Simulation summary

anatase polymorph of TiO2 doped substitutionally with 1 Ga (for Ti) and interstitially with 1 H per 16 formula units, lowest arrangement found, stress-free, space group P1, the ideal anatase cell's axes a ≤ b by PBEsol on r²SCAN+rVV10 geometries (remark: this method missed its lab check) → aa component of the electronic dielectric tensor 6.66, ε^∞_bb 6.54, electronic (ion-clamped) permittivity along c 6.02